- Ni6TiSi3Ge (Amm2): r²SCAN-L (remark: doubtful: it includes the strain energy of another functional's geometry) E_mix (ref. Ni6TiGe4 and Ni6TiSi4, both P-6m2) -5.639 meV/atom
- Pd2Cu3Ga8 (Cmmm): optPBE-vdW (remark: doubtful: it includes the strain energy of another functional's geometry) heat of formation -0.18 eV atom⁻¹
- K2MnGeF6 (R-3), (10-10) surface, 5.2 Å film: HSE12 ionisation energy 5.23 eV
- Ir4Rh5Ni(110) (P4/mmm), 7.6 Å film: DFT-PBEsol surface energy per unit area 3.08 J m-2